Computed values

Q: What does GGA-PBEsol give for Mg2BaLi2Si2 (space group R-3m)?
A: The product of λ and the phonons' mean square energy is 90 meV² and the logarithmic mean energy of the phonons that couple is 18.1 meV.

Q: What does r²SCAN give for Nb4RbO5F (space group P4/mmm)?
A: The product of λ and the phonons' mean square energy is 294 meV² and the logarithmic mean energy of the phonons that couple in r2SCAN is 29.8 meV.

Q: What does GGA-PBEsol give for SnSc2I2 (space group R-3m)?
A: The product of λ and the phonons' mean square energy is 64 meV² and the logarithmic mean energy of the phonons that couple is 11.7 meV.

Task: estimate the GGA-PBEsol result for SnInNi3S2 (space group R-3m).
Answer: product of λ and the phonons' mean square energy 159 meV² and logarithmic mean energy of the phonons that couple 15.8 meV

Q: What does GGA-PBEsol give for Cu2CaSi2 (space group I4/mmm)?
A: The product of λ and the phonons' mean square energy is 216 meV² and the logarithmic mean energy of the phonons that couple is 21.7 meV.

Task: estimate the GGA-PBEsol result for Cu2Yb (space group Imma).
Answer: product of λ and the phonons' mean square energy 21 meV² and logarithmic mean energy of the phonons that couple 11.4 meV

Q: What does GGA-PBEsol give for GaLuI (space group P-3m1)?
A: The product of λ and the phonons' mean square energy is 48 meV² and the logarithmic mean energy of the phonons that couple is 12.3 meV.

Q: What does GGA-PBEsol give for Al2Ti5C2N (space group R-3m)?
A: The product of λ and the phonons' mean square energy is 387 meV² and the logarithmic mean energy of the phonons that couple is 34.7 meV.

Q: What does r²SCAN give for InPt5Si (space group P4/mmm)?
A: The product of λ and the phonons' mean square energy is 66 meV² and the logarithmic mean energy of the phonons that couple in r2SCAN is 10.8 meV.

Q: What does GGA-PBEsol give for ZnCa3 (space group Cmcm)?
A: The product of λ and the phonons' mean square energy is 41 meV² and the logarithmic mean energy of the phonons that couple is 9.1 meV.

Q: What does GGA-PBEsol give for Cu4TlSe3 (space group P4/mmm)?
A: The product of λ and the phonons' mean square energy is 41 meV² and the logarithmic mean energy of the phonons that couple is 8.4 meV.

Task: estimate the GGA-PBEsol result for NaCl-type BiLu.
Answer: product of λ and the phonons' mean square energy 19 meV² and logarithmic mean energy of the phonons that couple 10.1 meV